DFT (r2SCAN) gives Cd1 Cl8 K2 Pd1 Zn1 (Cm) (remark: doubtful: it includes the strain energy of another functional's geometry) an enthalpy of mixing ΔH_mix from the C2/m end members K2PdZn2Cl8 and K2PdCd2Cl8 of 5.967 meV atom⁻¹.